Calculated properties

| formula | space group | functional | result |
|---|---|---|---|
| FeSnF4 | No. 2 | r²SCAN+U | elastic constant (C45) -2.0 GPa; elastic constant (C46) -1.6 GPa; elastic constant (C56) 1.5 GPa |
| AgZnGaTe3 | No. 8 | r²SCAN+rVV10 | elastic constant (C46) -5.6 GPa |
| Ba2Ta15O32 | No. 148 | r²SCAN | elastic constant (C11) 268 GPa; elastic constant (C12) 84.1 GPa; elastic constant (C13) 102 GPa; elastic constant (C33) 208 GPa; elastic constant (C44) 78.6 GPa; elastic constant (C14) 0.3 GPa |
| TbMnB4 | Pbam | r²SCAN | elastic constant (C11) 504 GPa; elastic constant (C12) 59.5 GPa; elastic constant (C13) 73.3 GPa; elastic constant (C22) 497 GPa; elastic constant (C23) 70.7 GPa; elastic constant (C33) 337 GPa |
| Li2In2GeS6 | No. 9 | r²SCAN | elastic constant (C44) 16.6 GPa; elastic constant (C55) 20.2 GPa; elastic constant (C66) 19.2 GPa; elastic constant (C15) -4.9 GPa; elastic constant (C25) -1.4 GPa; elastic constant (C35) -3.6 GPa |
| Dy2Mo3Si4 | No. 14 | r²SCAN | elastic constant (C11) 294 GPa; elastic constant (C12) 113 GPa; elastic constant (C13) 94.2 GPa; elastic constant (C22) 290 GPa; elastic constant (C23) 88.2 GPa; elastic constant (C33) 322 GPa |
| Sc4Pd5Pt | C2/m | r²SCAN | elastic constant (C44) 2.8 GPa; elastic constant (C55) 48.9 GPa; elastic constant (C66) 37.6 GPa; elastic constant (C15) 22.0 GPa; elastic constant (C25) -16.6 GPa; elastic constant (C35) -20.3 GPa |
| titanium nitride fluoride | No. 59 | r²SCAN+rVV10 | elastic constant (C44) 19.8 GPa; elastic constant (C55) 31.3 GPa; elastic constant (C66) 135 GPa |
| La4CoRu | P21/c | r²SCAN | elastic constant (C11) 68.7 GPa; elastic constant (C12) 30.8 GPa; elastic constant (C13) 36.0 GPa; elastic constant (C22) 62.3 GPa; elastic constant (C23) 33.0 GPa; elastic constant (C33) 78.4 GPa |
| Ti4TaC4 | No. 87 | r²SCAN | elastic constant (C11) 468 GPa; elastic constant (C12) 91.2 GPa; elastic constant (C13) 116 GPa; elastic constant (C33) 461 GPa; elastic constant (C44) 138 GPa; elastic constant (C66) 173 GPa |
| HfZr5C5 | No. 12 | r²SCAN | elastic constant (C44) 135 GPa; elastic constant (C55) 146 GPa; elastic constant (C66) 134 GPa; elastic constant (C15) 0.1 GPa; elastic constant (C25) -2.1 GPa; elastic constant (C35) 1.7 GPa |
| double perovskite barium holmium niobate | - | r²SCAN | elastic constant (C11) 305 GPa; elastic constant (C12) 76.3 GPa; elastic constant (C44) 75.0 GPa |